Simulation summary

Ta3Nb2CN4 in P-6m2 was studied in PET-OMat-S (machine-learned potential), where its bulk modulus equals 322 GPa.
Within HSE06, BaEu4Y in No. 123 (remark: doubtful: it relaxed to a cell whose proportions differ from the given one's by over 8%) is found to have a volume of 50.0 Å³/atom.